crystal  space group  case  functional  remark  result
otherwise clean Si(001)-2×1  -  reaction SiHCl* → Si* + HCl(g) (elimination from an adsorbed fragment; the group's Cl leaves with one of its own H atoms) bridging the two atoms of one dimer (Si and Si), 2.36 nm² cell  RPBE//r2SCAN+rVV10  not checked against measurements; a structure isn't fully relaxed; the path was followed in a higher electronic state; the products lie above the transition state; the saddle covers only part of the step  highest minimum-to-saddle barrier 0.84 eV
reaction Co(iPr-amd)2* + H* → Co(iPr-amd)* + HiPr-amd* on Si-terminated CoSi2(111)  -  HiPr-amd: N,N'-diisopropylacetamidine, iPr-amd: N,N'-diisopropylacetamidinate  rev-vdW-DF2  this method missed its lab check; the saddle is only one stage's, and another may be higher; DFT didn't follow the whole path  energy barrier measured from the isolated adsorbed reactants 1.05 eV
monoclinic HfO2(001) hydroxylated to 7.6 bridged OH groups/nm²  -  surface Hf atom (bonded to 6 O, and to O of the adsorbate; 1.1 Å below the adsorbate-free surface's top heavy atom; one of 2 alike) beside intact adsorbed CO2, θ = 0.95 nm⁻²  HSE06 ΔSCF on r2SCAN+rVV10 geometries  its lab check passed, but had no case like this; its calibration, in a metal, may not carry over; a bond of the surface opens; less sure for a transition metal in a compound  Hf 4f7/2 binding energy (referenced to the vacuum level of the adsorbate-free surface, calibrated to one measured line) 21.63 eV
α-quartz SiO2  P3221  Mg on Si's site next to interstitial Li, net spin 1 μB at charge +2 and 2 μB at charge +1, in a metastable form at charge +1  r2SCAN  it has rearranged away from the named sites; the same atoms are lower as another defect; one charge would lose its carrier to a band; this method missed its lab check  (2+/+) defect level above the top of the valence band -0.21 eV; (2+/+) defect level below the bottom of the conduction band 6.82 eV